First-principles data

RPBE//r2SCAN+rVV10 gives the reaction N-H* + SiH2(NHtBu)2 → N-SiH2(NHtBu)* + tBuNH2 (first ligand exchange) on β-Si3N4(0001) substrate with reactive-site densities of 6.0 NH2/nm² and 6.0 NH/nm² (1.50 nm² simulation cell) (remark: not checked against measurements) a reactant adsorption energy (negative if bound) of 0.33 eV, a reaction energy ΔE, separated reactants → separated products of -0.06 eV, an E_rxn with the gaseous product still adsorbed, relative to the separated reactants of 0.18 eV and an energy required to desorb the gaseous product of -0.25 eV.

PBEsol + Landauer transport predicts that the C40 NbSi2(0001) / 7 atomic planes of N-terminated rock-salt TiN(111) / C40 NbSi2(0001) junction (stack listed bottom to top, 3:7:3 surface unit cells, maximum strain 3.3%, twist between close-packed rows of successive crystals 17° then 17°) (remark: the same calculation in r2SCAN missed its lab check on sharp joins of pure metals; an idealized interface) has an AR of 5.12 fΩ m², an electron reflection coefficient R (mean) of 65.6 % and an area-normalized Landauer conductance of 0.1280 ×10¹⁵ S/m².

r2SCAN gives Si substituting for W at the coincidence interface of tetragonal WSi2(110) with Ta-terminated WC-type TaN(0001) (most stable site, one antisite atom per 0.71 nm², matched at 4:9 surface cells, rotated by 0.2°, TaN strained by 3.1% and 2.3%) (remark: an idealized interface, with no sites tried inside the TaN) a minimum Si-Si interatomic distance measured from the antisite atom of 2.36 Å, a distance from the Si antisite atom to the nearest Ta atom of 2.68 Å, a distance from the Si antisite atom to the nearest W atom of 2.85 Å, a Si antisite Bader charge of -0.45 e and a Voronoi cell volume of the Si antisite atom of 14.5 Å3.

HSE06 predicts that F on C's site next to a vacancy of Si in 4H-SiC (space group P63mc) (on the hexagonal site of Si and the quasi-cubic site of C, net spin 1 μB at charge -2 and 0 μB at charge -3, in a metastable form at charge -3) (remark: such values missed their lab check) has a lattice relaxation energy in charge state -2, starting from the relaxed structure of charge state -3 of 0.38 eV, a Huang–Rhys factor for lattice relaxation after the charge-state change -3 → -2, evaluated in charge state -2 of 6.0, an effective mode energy in charge state -2, one-dimensional -2/-3 configuration coordinate of 56 meV, a lattice relaxation energy in charge state -3, starting from the relaxed structure of charge state -2 of 0.43 eV, a Huang–Rhys factor for lattice relaxation after the charge-state change -2 → -3, evaluated in charge state -3 of 6.6 and an effective mode energy in charge state -3, one-dimensional -2/-3 configuration coordinate of 59 meV.

HISS gives a Rh substitutional on Ga in GaInO4Zn (space group P2/m) (ordered cation arrangement, net magnetization 1 μB (q = +1), 2 μB (q = 0)) (remark: such values missed their lab check) a lattice relaxation energy in charge state +1, starting from the relaxed structure of charge state 0 of 1.26 eV, a Huang–Rhys factor for lattice relaxation after the charge-state change 0 → +1, evaluated in charge state +1 of 33, an effective mode energy in charge state +1, one-dimensional +1/0 configuration coordinate of 35 meV, a lattice relaxation energy in charge state 0, starting from the relaxed structure of charge state +1 of 1.39 eV, a Huang–Rhys factor for lattice relaxation after the charge-state change +1 → 0, evaluated in charge state 0 of 37 and an effective mode energy in charge state 0, one-dimensional +1/0 configuration coordinate of 34 meV.

rev-vdW-DF2 predicts that the reaction CH3N* → CH3* + N* on Si-terminated ZrSi2(021) (axes c < a < b) (remark: this method missed its lab check) has an activation energy from the adsorbed reactant of 2.08 eV.

HSE06 on r2SCAN geometries predicts that a Ga atom (bonded to 4 O at 1.81 to 1.98 Å) in a-InGaO (In:Ga = 3:1) (melt-quench model no. 3, without defects) (remark: such values missed their lab check; a learned potential made the glass) has a NQCC C_Q for Ga-71 of 23.3 MHz.

HSE06 gives a Si dangling bond (backed by three N) near the interface of SiO2 on Si3N4 (at a depth of 2.0 Å in amorphous Si3N4 from interface 1) (remark: one site in one model; this method missed its lab check) a vertical trap level E_T − E_V(a-Si3N4) for charge +1 → 0 of 3.02 eV, an E_rel (q: +1 → 0, after the vertical transition) of 1.92 eV, a vertical trap level E_T − E_V(a-Si3N4) for charge 0 → +1 of -0.23 eV, an E_rel (q: 0 → +1, after the vertical transition) of 1.34 eV and a 1D configuration coordinate offset ΔQ, charge states +1/0 of 2.5 amu^½ Å.

RPBE//r2SCAN+rVV10 gives the reaction HCl(g) → Cl(surface) + 1/2 H2(g) on initially bare RuAl(110), after adsorbing 1.0 Cl per nm² (1.00 nm² cell) (remark: r2SCAN+rVV10 missed its lab check; r2SCAN+rVV10's magnetism here may be an artefact) a coverage-averaged reaction energy, 0 → this coverage of -0.91 eV.

r2SCAN gives wurtzite GaN with Y on 16.7% of the cation sites ((0001) film at -3% biaxial strain, one quasi-random Ga40Y8N48 cell, uniform polarization reversal through the layered hexagonal structure) a P_s along c (ΔP/2) of 134.2 μC/cm2.

transition-state theory on ωB97M-V//r2SCAN+rVV10 gives the reaction O-[C3H9Si]* + Hf(NMe2)4 → O-Hf(NMe2)3* + [C3H9Si]NMe2 (Hf(NMe2)4 = tetrakis(dimethylamido)hafnium) at a full inhibitor layer of chlorotrimethylsilane (bound by SiMe3Cl + H* → SiC3H9* + HCl; 2.5 per nm²) on amorphous HfO2 film surface with an areal OH density of 6.7/nm² (in-plane cell area 1.19 nm², pressure of the gas 10 Pa) (remark: not checked against measurements; an unconfirmed saddle; one patch of a glass that a learned potential made; other bonds change too; with estimated vibrations) a log10 of the site-normalised net rate (s⁻¹) at 150 °C, parallel reactions not considered of -17.5, a log10 of the site-normalised net rate (s⁻¹) at 250 °C, parallel reactions not considered of -15.6 and a log10 of the site-normalised net rate (s⁻¹) at 350 °C, parallel reactions not considered of -14.4.

CCSD(T)//ωB97X-D3(BJ) predicts that gas-phase negative ion formation via e⁻ + RuH(PF3) → Ru(PF3) + H⁻ (remark: not checked against measurements) has a thermochemical reaction threshold ΔE(0 K) of 2.20 eV.

PBEsol on HSE06 geometries predicts that a C substitutional on O in periclase (MgO) (charge +2, spin 1, about C2v symmetry, nucleus: Mg with 5 O at 2.01 to 2.14 Å and 1 C at 2.29 Å, 2.29 Å from the atom with the most spin, mean of 2 alike) (remark: this charge is never the stable one; the isotropic part lacks core polarization) has an isotropic part of the ²⁵Mg hyperfine tensor of -5.54 MHz and a ²⁵Mg axial hyperfine parameter b (A∥ = a + 2b) of -0.97 MHz.

transition-state theory with Eckart tunneling on ωB97M-V//ωB97X-D3(BJ) gives gas-phase ligand exchange between MoO2F2 and Zn(C2H5)2 to form MoO2(C2H5)F and Zn(C2H5)F (remark: not checked against measurements; a lower saddle may exist; overstated, as the saddle lies below the reactants) a log10 k at 100 °C (high-pressure limit, k in cm³ molecule⁻¹ s⁻¹) of -14.7, a log10 k at 200 °C (high-pressure limit, k in cm³ molecule⁻¹ s⁻¹) of -14.8, a log10 k at 300 °C (high-pressure limit, k in cm³ molecule⁻¹ s⁻¹) of -14.9 and a log10 k at 400 °C (high-pressure limit, k in cm³ molecule⁻¹ s⁻¹) of -15.0.

DD-PBE0 on r2SCAN geometries predicts that Cu interstitial in a-Sc2O3 (charge state +2, E_F at midgap, averaged over the lowest-energy site of each cell) (remark: not checked against measurements; a learned potential made the glass) has a solution energy with a gas-phase Cu atom as reference of -1.89 eV.

B3LYP-D4/C-PCM with no outer waters gives [WO(OH)4(H2O)]- (solvent: water) (distorted octahedron, spin multiplicity 2) a maximum harmonic frequency ω_max of 3839 cm^-1.

harmonic transition-state theory on r2SCAN+rVV10//rev-vdW-DF2 predicts that the reaction CH3CNC* → CH3C* + CN* on Ni-terminated δ-Ni2Si(100) (axes b < a < c) (remark: the same calculation in rev-vdW-DF2 missed its lab check on barriers) has a log10 of the forward rate constant in s⁻¹ at 200 °C of 5.8, a log10 of the forward rate constant in s⁻¹ at 300 °C of 7.1, a log10 of the forward rate constant in s⁻¹ at 400 °C of 8.1 and a base-10 logarithm of the per-site reverse rate constant in s⁻¹ at 300 °C and unit coverages of 1.6.

PBEsol on r2SCAN+rVV10 geometries predicts that the bare Au(111) surface (remark: the real surface's full reconstruction is left out) has a workfunction of 5.29 eV.

LDA gives antipolar orthorhombic (Pbca) ZrO2 with Y on 6.25% of the cation sites and compensating vacancies on 1.56% of the O sites, with the dopants filling adjacent cation planes in turn, normal to the polar phase's b axis (relaxed lattice, Zr30Y2O63 simulation cell) (remark: not checked against measurements) an energy referenced to the polar Pca21 structure of -10.3 meV per formula unit.

harmonic transition-state theory on RPBE//rev-vdW-DF2 predicts that the reaction Ti(N(CH3)2)(Cp)* → Ti(N(CH3)2)* + (Cp)* on N/Ti-terminated TiN(100) has a log10 of the forward rate constant in s⁻¹ at 200 °C of -15.3, a log10 of the forward rate constant in s⁻¹ at 300 °C of -10.2, a log10 of the forward rate constant in s⁻¹ at 400 °C of -6.7 and a base-10 logarithm of the per-site reverse rate constant in s⁻¹ at 300 °C and unit coverages of 7.5.

LAK on r2SCAN geometries predicts that an O atom (bonded to 4 In; 3.70 Å from the defect) at interstitial H (charge +1; as a hydroxyl; nearest metals In at 2.6 Å, In at 2.6 Å, In at 2.9 Å, In at 3.0 Å and In at 3.2 Å) in non-crystalline In2O3 (remark: such values missed their lab check; a learned potential made the glass) has a ¹⁷O NMR quadrupolar coupling parameter C_Q of 2.39 MHz.

PBE0-D3(BJ)/SMD//B3LYP-D4 gives nucleophilic attack by F⁻(aq) on the SiON model cluster Si(OSiH3)2(OH)-NHSiH3 with rupture of the Si–N bond (3 additional explicit H₂O, etchant at 1 mol L⁻¹, associative reaction path) (remark: this method missed its lab check; in ωB97M-V/SMD it lies below a neighboring minimum, so is no barrier from that side) a ΔG_TS4 relative to the sum of the isolated reactants (Si-N scission, T = 25 °C) of 42.7 kJ/mol.

CCSD(T)//ωB97X-D3(BJ) predicts that gaseous SeO(OH)2 (name: dihydroxooxoselenium) (remark: not checked against measurements) has a vertical ionization energy of 11.04 eV, an adiabatic IP of 10.65 eV, an EA (adiabatic, anion made up of loosely associated fragments) of 1.87 eV and an E(neutral) − E(anion) at the optimised anion geometry (weakly bound fragments) of 2.54 eV.

ωB97M-V//ωB97X-D3(BJ) predicts that the gas-phase dissociation Si(O)HMe⁺ → SiHMe + O⁺ (remark: not checked against measurements; the ion is at best metastable) has a reaction energy for dissociation at 0 K of 10.32 eV.

HSE06 on r2SCAN geometries predicts that a Zn atom (bonded to 4 O; 3.69 Å from the defect) at interstitial H (charge -1; as a hydroxyl; nearest metals Zn at 2.5 Å, Zn at 2.6 Å, Zn at 2.7 Å, Zn at 3.0 Å and Zn at 3.0 Å) in a-GaZnO (Ga:Zn = 1:5) (remark: such values missed their lab check; a learned potential made the glass; it may ionize in a larger cell; metals trap two of the electrons, and in HSE06 such forms are almost never as stable as charge +1) has a ⁶⁷Zn quadrupolar coupling constant C_Q of -21.6 MHz.

PBE0-D3(BJ) predicts that the gas-phase reaction ZnMe(StBu) → ZnMe(SH) + Me2C=CH2 (remark: not checked against measurements) has an enthalpy of reaction at 298 K of 70.5 kJ/mol and an entropy of reaction at 298 K and 1 bar of 179 J/(mol K).

r2SCAN-D4//PBE0-D3(BJ) predicts that the gas-phase reaction CH3CH(OH)CH2NCH2 → CH3CHCHNCH2 + H2O (remark: not checked against measurements) has an enthalpy of reaction at 298 K of 37.7 kJ/mol.

LC-ωPBE-D3(BJ)/SMD//B3LYP-D4 with no outer waters gives the aqueous equilibrium [MoO4]²⁻ + C6H6O ⇌ [MoO3(C6H5O)(OH)]²⁻ (ligand, in any protonation state: phenolate) (remark: not checked against measurements, and ωB97M-V/SMD's mean absolute error on binding constants is 8.1 log units) a logarithmic equilibrium constant log K at 25 °C of -10.7.

r2SCAN gives S on N's site in wurtzite AlN (space group P63mc) (charge +1) an Al Bader charge averaged over 3 atoms located 2.2 Å from the center of the defect of 2.38 e, a Bader charge on a single Al atom at 2.3 Å from the defect centre of 2.39 e, a N Bader charge averaged over 3 atoms located 3.1 Å from the center of the defect of -2.39 e, a Bader charge on a single Al atom at 3.1 Å from the defect centre of 2.40 e, a N Bader charge averaged over 8 atoms located 3.2 Å from the center of the defect of -2.39 e and a Bader charge on a single N atom at 4.9 Å from the defect centre of -2.41 e.

rev-vdW-DF2//r2SCAN+rVV10 predicts that the reaction O-H* + HfCp(OMe)3 → O-Hf(OMe)3* + CpH (HfCp(OMe)3 = (cyclopentadienyl)trimethoxohafnium) on amorphous Ta2O5 with 4.7 OH per nm² (1.27 nm² cell) (remark: not checked against measurements; one patch of a glass that a learned potential made; the slab has a lower form) has a ΔE_rxn (separated reactants → adsorbed products) of -1.39 eV, an overall reaction energy, separated reactants to separated products of -1.07 eV and an energy of desorption of the volatile product of 0.32 eV.

rev-vdW-DF2 gives Ru(EtCp)(dmpd) adsorbed on Ru(0001) precovered with 3.8 NH per nm² (1.59 nm² cell, dmpd: 2,4-dimethylpentadienyl) (remark: this method missed its lab check on clean surfaces) an adsorption energy ΔE_ads (exothermic negative) of -0.91 eV and a shift in adsorption energy vs. the clean surface (positive if weaker) of 0.59 eV.

optB88-vdW//rev-vdW-DF2 predicts that the surface reaction MoOCl4_ads → MoCl4_ads + O_ads on Mo(110) with 23.2 × 10¹⁴ cm⁻² of preadsorbed B (periodic surface cell of 1.12 square nanometres) (remark: the same calculation in rev-vdW-DF2 missed its lab check on clean surfaces' barriers; an earlier saddle may be higher; it binds differently on the clean surface) has a transition-state destabilisation relative to the clean surface, both energies referenced to the gas (positive = less stable) of 4.72 eV.